{"formula": "cubic elpasolite Cs2KInCl6", "case": "Cd_In center, on 1 of 4 sublattice sites", "xc": "r2SCAN meta-GGA", "substitution energy E_sub [eV]": 2.77}
{"formula": "hexagonal RuI3", "sg": "P6_3/mcm", "xc": "PBEsol+DMFT", "maximum dynamically screened moment of a d shell in the paramagnetic state [μ_B]": 0.352, "largest instantaneous d-shell magnetic moment [μ_B]": 1.455}
{"formula": "hexagonal TiB2", "xc": "revTPSS", "density of states within about 0.4 eV of the Fermi energy [states/eV per atom]": 0.136}
{"formula": "(010) orthorhombic ZnVO3 surface", "sg": "Cmcm", "case": "d_slab = 5.1 Å", "xc": "HSE06 hybrid DFT", "⟨dNN⟩ [Å]": 1.811, "film thickness (nucleus to nucleus) [Å]": 4.674, "shortest interatomic distance d_min [Å]": 1.570}
{"formula": "Hf3Zn3N", "sg": "Fd-3m", "case": "La substituting for Hf, 1 in 12", "xc": "r2SCAN meta-GGA", "density of states within about 0.4 eV of the Fermi energy [states/eV per atom]": 0.546}
{"formula": "stishovite (SiO2)", "sg": "P4_2/mnm", "case": "Au_Si center, on 1 of 16 sublattice sites", "xc": "DFT (PBEsol)", "net magnetic moment of the simulation cell (spin only) [μ_B]": 1, "largest local spin magnetic moment μ_spin [μ_B]": 0.436}
{"formula": "rhombohedral CoPt2Cu2", "sg": "R-3m", "xc": "DFT (PBEsol)", "bulk modulus B [GPa]": 223}
{"formula": "Pb7S5SeTe", "sg": "Cm", "case": "neutral Pb vacancy (site 4 of 7), 42-atom cell", "xc": "DFT (PBEsol)", "remark": "doubtful: it relaxed to a cell whose proportions differ from the given one's by over 8%", "calculated max. energy gap near EF [eV]": 0.403, "calculated gap between the highest occupied and lowest unoccupied levels [eV]": 0.000}
{"formula": "NiV2Se4", "sg": "C2/m", "case": "(010) surface, 5.0 Å film", "xc": "HISS", "remark": "doubtful: it includes the strain energy of another functional's geometry", "E_surf [J m⁻²]": 0.42}
{"formula": "tetragonal Ta5W4Cu", "sg": "P4/mmm", "xc": "EAM (force field)", "elastic stiffness constant C44 [GPa]": 106.4, "Poisson's ratio (Voigt–Reuss–Hill average)": 0.309, "polycrystalline longitudinal sound velocity [km/s]": 4.350, "transverse acoustic velocity vT in polycrystalline form [km/s]": 2.284, "elastic Debye temperature θD [K]": 299.1}
{"formula": "HfZrCTe", "sg": "P-3m1", "xc": "r2SCAN meta-GGA", "formation energy from the elements [eV per atom]": -1.03}
{"formula": "6H-BaFeO3", "sg": "P63/mmc", "case": "Se substituting for Fe (site 1 of 2), 1 in 6", "xc": "MS1", "density of states within about 0.4 eV of the Fermi energy [states/eV per atom]": 0.145, "spin polarization around the Fermi energy [%]": -11.46, "net magnetic moment of the simulation cell (spin only) [μ_B]": 19.94, "largest local spin magnetic moment μ_spin [μ_B]": 3.890}
{"formula": "(110) cubic SrAgBi surface", "sg": "F-43m", "case": "d_slab = 7.5 Å", "xc": "HSE06 hybrid DFT", "calculated electronic band gap [eV]": 0.78}
{"formula": "ScHfN2", "sg": "P4/mmm", "case": "(110) surface, 4.5 Å film", "xc": "r²SCAN+D3(BJ)+SOC", "calculated electronic band gap [eV]": 0.00}
{"formula": "NiGaSn", "sg": "F-43m", "xc": "r²SCAN+rVV10", "density of states within about 0.4 eV of the Fermi energy [states/eV per atom]": 0.321}
{"formula": "orthorhombic NbMoS4", "sg": "Pmmn", "xc": "r²SCAN+D3(BJ)", "cell parameter a [Å]": 3.260, "b [Å]": 12.13, "lattice parameter c [Å]": 5.650, "calculated density [g/cc]": 4.713, "⟨dNN⟩ [Å]": 2.418, "average interlayer spacing [Å]": 6.067}
{"formula": "hexagonal Mg3RhPt2In3", "sg": "P-62m", "xc": "PET-OMat-S (machine-learned potential)", "softest optical mode frequency at q = 0 (negative if unstable) [cm⁻¹]": 64.99}
{"formula": "(110) tetragonal Sr4ZnIn3 surface", "sg": "P4/mmm", "case": "d_slab = 13.9 Å", "xc": "r2SCAN meta-GGA", "density of states within about 0.2 eV of the Fermi energy [states/eV per atom]": 0.729}
{"formula": "tetragonal Sc5FeZn4", "sg": "P4/mmm", "xc": "r2SCAN meta-GGA", "remark": "without LO-TO splitting", "highest Γ-point phonon frequency [cm⁻¹]": 301}
{"formula": "trigonal Si3GeSn2", "sg": "P3m1", "case": "P_Sn center (site 1 of 4), on 1 of 12 sublattice sites", "xc": "HSE06 hybrid DFT", "density of states within about 0.4 eV of the Fermi energy [states/eV per atom]": 0.161}
{"formula": "(110) triclinic K2MnHgCl6 surface", "sg": "P-1", "case": "d_slab = 3.6 Å", "xc": "r²SCAN+rVV10", "remark": "not the ground state; doubtful: it includes the strain energy of another functional's geometry", "E_surf [J m⁻²]": 0.24}
{"formula": "Pt8Ag", "sg": "P-31m", "case": "(0001) surface, 13.6 Å film", "xc": "MS1", "calculated electronic band gap [eV]": 0.00}
{"formula": "(100) orthorhombic Cd4HgSSe4 surface", "sg": "Imm2", "case": "d_slab = 8.6 Å", "xc": "HSE06 hybrid DFT", "calculated min. direct gap [eV]": 2.000}
{"formula": "rhombohedral Ca2RhAl3", "sg": "R-3m", "case": "Ca_Al^0 center, 24 atoms/cell", "xc": "AM05", "density of states within about 0.4 eV of the Fermi energy [states/eV per atom]": 0.534}